amorphous organosilicate dielectric (SiCOH) containing one -CH3 group per silicon atom (simulated as Si22C22O33H66), reaction Si-CH3 + H2 → Si-H + CH4 of one molecule with one Si-CH3 bond, at a typical Si–C linkage of 1.84 Å, target Si bonded to 3 O and 1 C, leaving C to 3 H and 1 Si, with Si–C–X angles of 110°, 111° and 113° by transition-state theory on r²SCAN+rVV10 (remark: not checked against measurements; the glass is a bond-switching model; other bonds change too; no tunnelling or back reaction) → common logarithm of the preexponential factor A in s⁻¹ (T = 900 °C, zero-point contribution included) 11.1